First-principles data

1. PtAu5Ag4 (No. 123): N12 N(E) within ~0.2 eV of EF 0.299 states/eV per atom